[PET-OMat-S (machine-learned potential)] PdPtTe10 [P-1] (remark: doubtful): energy of mixing from PtTe5 and PdTe5 in the C2/m structure = 0.346 meV/atom